Computed values

diamond cubic elemental silicon, Ru interstitial (Ru$_{\mathrm{i}}$), charge: +1 e, spin state: S = 1/2, approximate point group: -42m (D$_{2d}$) | HSE | total ruthenium spin population 0.60 electrons | total silicon spin population 0.40 electrons
amorphous HfO2 with 6.7 OH per nm², bis(ethylcyclopentadienyl)ruthenium adsorbed on a full inhibitor layer of ethanol (bound by EtOH + OH* → C2H5O* + H2O; 5.9 per nm²), less one molecule per cell,, 1.19 nm² cell | r2SCAN+rVV10 (remark: one patch of a glass that a learned potential made) | shortest intermolecular H···H contact (molecule to inhibitor) 2.09 angstrom | z(Ru, precursor) − z(top heavy atom, undisturbed layer) 0.1 angstrom | net charge of the adsorbed molecule by Bader charge analysis 0.01 e
adsorbed CH$_{3}$C(CH$_{2}$)(CH$_{3}$)N on Si-terminated TaSi$_{2}$(10$\bar{1}$2) | optB88-vdW//rev-vdW-DF2 (remark: the same calculation in rev-vdW-DF2 missed its lab check) | energy of formation from CH$_{4}$(g), NH$_{3}$(g) and H$_{2}$(g) 1.45 eV
RhSi (rhodium monosilicide) (P2$_{1}$3), vacancies created by randomly removing Rh atoms, 12% of Rh sites, equivalent to 6.2 per 100 total lattice sites | GGA-PBEsol | smallest nearest-neighbour separation between rhodium atoms 2.78 angstrom | minimum interatomic distance r$_{min}$ for Rh-Si pairs 2.33 angstrom | smallest nearest-neighbour separation between silicon atoms 2.45 angstrom
amorphous-phase Ga$_{2}$O$_{3}$, Ga atom (neighbours O at 1.80, 1.80, 1.87 and 1.88 Å; nearest metal Ga at 2.86 Å; 2.11 Å from the defect) at an O vacancy (charge +1; the missing O was bonded to 3 Ga; nearest metals Ga at 1.8 Å, Ga at 2.1 Å, Ga at 3.0 Å, Ga at 3.2 Å and Ga at 3.3 Å) | r²SCAN (remark: not checked against measurements; a learned potential made the glass; this method's Ga and In couplings were 30 to 70% too small in two measured radicals; the isotropic part lacks core polarization; this form is never the stable one in HSE06) | ⁶⁹Ga isotropic hyperfine coupling constant 11.9 MHz | smallest-magnitude principal component of the ⁶⁹Ga HFC tensor 5.6 MHz | ⁶⁹Ga hyperfine coupling A$_{yy}$ (intermediate-magnitude principal value) 7.6 MHz | ⁶⁹Ga HFC tensor principal value of greatest magnitude 22.6 MHz
gaseous TiS, name: titanium monosulfide | ωB97M-V//ωB97X-D3(BJ) (remark: spin-contaminated) | Ti(4s) character of the attached electron's orbital at the anion's equilibrium geometry 74 % | Ti(3d) character of the attached electron's orbital at the anion's equilibrium geometry 6 % | proportion of the additional electron's orbital in the relaxed negative ion not described by the free atoms' occupied shells 15 % | rms radius of the anion orbital holding the extra electron after geometry relaxation 2.4 angstrom
methylated amorphous SiO$_{2}$ with 2.8 Si-CH$_{3}$/nm² and 1.4 OH/nm² (model of SiOCH), RuO4 adsorbed on a full inhibitor layer of butyltrihydroxysilane (bound by Si(nBu)(OH)3 → SiC4H11O3* + H*; 2.8 per nm²), 1.45 nm² supercell | r2SCAN+rVV10 (remark: not checked against measurements; one patch of a glass that a learned potential made; the slab may have a lower form) | ΔE$_{ads}$ for the molecularly adsorbed state (negative = stable) -0.52 eV
LaSn$_{2}$ (Cmmm), structure optimized with r2SCAN, axes chosen so that b > c > a | r2SCAN + spin-orbit coupling + Boltzmann transport with a constant mean free path (remark: the same calculation in r2SCAN missed its lab check) | ordinary low-field Hall coefficient R$_{H}$ for B ∥ a at 295 K (negative for electrons) 9.87 ×10⁻¹⁰ m³/C | 295 K ordinary Hall coeff. (low field, B along b, − for electrons, + for holes) -4.15 ×10⁻¹⁰ m³/C | 295 K low-field ordinary Hall coefficient (B along c, electrons negative, holes positive) 4.50 ×10⁻¹⁰ m³/C | ordinary ⟨R$_{H}$⟩ (295 K, B → 0, orientation average) 3.40 ×10⁻¹⁰ m³/C
hydrogenated amorphous silicon carbonitride (SiCN:H) with 39% H (modelled as Si36N22C28H54), reaction Si-N + H2S → Si-SH + H-N of one molecule with one Si-N bond, at one 1.79 Å bond picked for a low product, with the attacked Si bonded to 4 N, and the leaving N to 3 Si at angles of 112° and 127° to the bond | rev-vdW-DF2 on r2SCAN+rVV10 geometries (remark: not checked against measurements; the glass is a bond-switching model) | energy of the molecular precursor state relative to the gas-phase molecule plus the empty glass -0.39 eV
InAs (indium monoarsenide) (F$\bar{4}$3m), glide on (111) with slip vector 1/2[1$\bar{1}$0], shuffle set, normal strain of +3% (positive = tensile), energies as enthalpies at that constant normal stress | r²SCAN (remark: not checked against measurements) | unstable stacking fault energy γ$_{usf}$ with relaxation only normal to the slip plane 871 mJ/m² | fractional slip displacement at the energy maximum, relaxed only along the plane normal 0.5 | τ$_{max}$ (relaxed only along the normal) 6.70 GPa
clean Ir(111) surface, Cl atom (in Cl2Si; bonded to Si) of reacted SiHCl3 (split into Cl2Si (on Ir), H (on Ir) and Cl (on Ir)), surface coverage 0.98 nm⁻² | RPBE ΔSCF on r2SCAN+rVV10 geometries (remark: its lab check passed, but had no case like this; other products may be lower) | binding energy of the Cl 2p3/2 photoemission line (zero at the Fermi level, calibrated using one measured line) 199.11 eV
CH$_{3}$C(CH$_{3}$)NCH(ads) → CH$_{3}$C(CH$_{3}$)NC(ads) + H(ads) on NiSi(111) with mixed Ni/Si termination | harmonic transition-state theory on r2SCAN+rVV10//rev-vdW-DF2 (remark: the same calculation in rev-vdW-DF2 missed its lab check on barriers) | log10 of the forward rate constant in s⁻¹ at 200 °C 1.0 | log10 of the forward rate constant in s⁻¹ at 300 °C 3.0 | log10 of the forward rate constant in s⁻¹ at 400 °C 4.4 | log10 of the backward rate constant in site⁻¹ s⁻¹ at 300 °C and unit coverages 2.4
amorphous InGaZnO$_{4}$ quenched at 3 K/ps, O atom (bonded to 1 In and 2 Ga; 3.32 Å from the defect) at interstitial H (charge -1; as a hydroxyl; nearest metals Ga at 2.4 Å, Ga at 2.5 Å, Zn at 2.5 Å, Ga at 2.8 Å and In at 2.8 Å) | r²SCAN (remark: not checked against measurements; a learned potential made the glass; the structure isn't a minimum in HSE06; metals trap two of the electrons, and in HSE06 such forms are almost never as stable as charge +1; includes a lasting rearrangement of the glass; without the cell's charged background, about 0.2 eV higher per unit of positive charge; with the core hole its sign may differ) | initial-state ΔBE(O 1s) vs. the O mean in the defect-free film -0.21 eV | initial-state chemical shift of the O 1s XPS binding energy from the same atom's defect-free value 0.06 eV
beta-trisilicon tetranitride (P6$_{3}$/m), C interstitial (C$_{\mathrm{i}}$), charge +3, spin 1/2, about Cs symmetry, nucleus: N with 3 Si at 1.72 to 1.75 Å, 2.61 Å from the atom with the most spin | PBEsol on HSE06 geometries | isotropic part of the nitrogen-14 hyperfine tensor 4.22 MHz | dipolar hyperfine coupling T of ¹⁴N (A∥ = A$_{iso}$ + 2T) 1.17 MHz | e²Qq/h (¹⁴N) -2.06 MHz | N↑ − N↓ in the atom's Voronoi cell 0.023 electrons
bare α-Al2O3(0001), ordered monolayer of the phosphonic acid C6H7O3P (R-PO(OH)2 → RPO3H* + H*, R = phenyl, H* on a surface anion), 2.56 molecules per nm², 1 per cell | rev-vdW-DF2 (remark: protons moved, so the layer isn't quite the equation's product; includes a rearrangement of the surface) | mean number of surface anchoring bonds 3 per molecule | average O–Al bond length (molecule–surface) 1.82 angstrom
Ti at the Σ13 (431) symmetric tilt grain boundary about [$\bar{1}$11] in fcc Cu, one solute per 0.98 nm² of GB, occupying the most loosely packed Cu site | r²SCAN (remark: this method missed its lab check) | ΔE$_{seg}$ (bulk Cu substitutional reference, negative = exothermic segregation) -0.64 eV
gas-phase dissociative ionization e⁻ + tBuBr → CH3CBrCH3 + CH3⁺ + 2 e⁻, parent molecule: tert-butyl bromide | ωB97M-V//ωB97X-D3(BJ) | thermochemical threshold at 0 K 13.46 eV
amorphous In-Ga-Zn oxide (In:Ga:Zn = 3:2:1), In atom (bonded to 6 O at 2.08 to 2.42 Å), defect-free, quenched sample 1 | r2SCAN with semicore states (remark: such values missed their lab check, which had only other elements; a learned potential made the glass) | ¹¹⁵In NMR quadrupolar coupling parameter C_Q -174 MHz
aqueous cleavage of the Ge-Si bond of Ge(OSiH3)(SiH3)2-SiH3 (a cluster model of SiGe under its native oxide) by water, 3 additional explicit water molecules, pure water, direct pathway without an adduct | LC-ωPBE-D3(BJ)/SMD//B3LYP-D4 (remark: this method missed its lab check; the change with temperature is unreliable; ωB97M-V's barriers for Ge and SiGe are far above those from measured etch rates) | log₁₀(k$_{TST}$/s⁻¹) per bond (pure H₂O, 80 °C) -14.1 | log₁₀(k$_{TST}$/s⁻¹) per bond (pure H₂O, 160 °C) -10.6
clean W(110) surface, reaction [C4H10O3P]H* + HfCp2Me2 → [C4H10O3P]Hf(C5H5)2Me* + CH4 (HfCp2Me2 = bis(cyclopentadienyl)dimethylhafnium) at a full inhibitor layer of butylphosphonic acid (bound by BuPO3H2 → PC4H10O3* + ½ H2; 5.4 per nm²), lateral cell area 1.48 nm², under 10 Pa of gas | transition-state theory on r2SCAN+rVV10 (remark: not checked against measurements; from a constrained structure, not a true saddle; with estimated vibrations) | Arrhenius activation energy of the surface reaction starting from the adsorbed state at 250 °C 4.64 eV | log10 of the attempt frequency for reaction from the adsorbed state in s⁻¹ at 250 °C 10.0 | log10 k$_{fwd}$ (k$_{fwd}$ in s⁻¹, adsorbed reactant) at 250 °C -34.7 | log10 of the reactive sticking probability at 250 °C -47.8
gas-phase dissociation SiCpCl⁻ (rearranged) → SiCl⁻ + Cp | ωB97M-V//ωB97X-D3(BJ) (remark: not checked against measurements) | dissociation energy D_0 2.51 eV
two-atom system of uncharged C and Kr in free space, zero of energy at infinitely separated atoms, lowest electronic state obtained | scalar-relativistic LDA (remark: not checked against measurements) | interaction energy ΔE$_{int}$ at 0.4 Å 905.3 eV | interaction energy ΔE$_{int}$ at 0.45 Å 654.5 eV | interaction energy ΔE$_{int}$ at 0.5 Å 484.8 eV | interaction energy ΔE$_{int}$ at 0.6 Å 284.8 eV | interaction energy ΔE$_{int}$ at 0.7 Å 177.5 eV | interaction energy ΔE$_{int}$ at 0.8 Å 111.7 eV
Ag (metallic silver) (Fm$\bar{3}$m), intrinsic stacking fault (ISF) on (111), normal strain of −3% across the plane (negative = compressive), σ$_{⊥}$ held at the resulting value and its work included | RPBE on r2SCAN geometries (remark: not checked against measurements) | planar fault energy 23.9 mJ/m²
the gas-phase reaction P(NEt2)3 + H2O → P(NEt2)2(OH) + HNEt2 | ωB97M-V//PBE0-D3(BJ) (remark: not checked against measurements; the barrier from the reactants' complex may be much higher) | enthalpy of activation, ΔH‡, at T = 298 K for a single step, with separated reactants as the zero of enthalpy 124.6 kJ/mol | Δ‡G (one step, 298 K, 1 bar, from separated reactants) 177 kJ/mol | Δ‡G (one step, 500 K, 1 bar, from separated reactants) 210 kJ/mol | Δ‡G (one step, 700 K, 1 bar, from separated reactants) 243 kJ/mol